crystal, symmetry, method, remark, "energy of mixing ΔE_mix (reference states: NbB2 and NbC2, both in space group P63/mmc) [meV per atom]"
NbBC, P-6m2, LDA, doubtful: it includes the strain energy of another functional's geometry, -254.1